{"compound": "ring-opening reaction of cyclo[C(CC)CHCH(O)CHCH]* to adsorbed CHCHCH(O)CHCCC over Ru(10-11)", "method": "optB88-vdW//rev-vdW-DF2", "remark": "not checked against measurements", "ΔE_rxn (species adsorbed separately) [eV]": 0.48}
{"compound": "reaction CH3C(CH)(CH3)NH2* + O* → CH3C(C)(CH3)NH2* + OH* on the Mo(110) surface", "method": "optB88-vdW//rev-vdW-DF2", "remark": "not checked against measurements", "ΔE_rxn (species adsorbed separately) [eV]": 0.61}